DFT results

PBEsol on r2SCAN+rVV10 geometries gives (Sc, Ta) co-doped BaZrO3 perovskite (1 Sc and 1 Ta on Zr sites per 8 f.u.) (most favorable arrangement found, cell and ions relaxed, space group P4/mmm, referred to pseudo-cubic axes a ≤ b ≤ c) (remark: not checked against measurements; its symmetry isn't settled) a site-averaged aa component of the Ba Born effective charge tensor of 2.75 e, a mean Ba BEC along b of 2.75 e, a ⟨Z*cc⟩ of Ba of 2.76 e, a site-averaged aa component of the Zr Born effective charge tensor of 6.12 e, a mean Zr BEC along b of 6.12 e and a ⟨Z*cc⟩ of Zr of 6.14 e.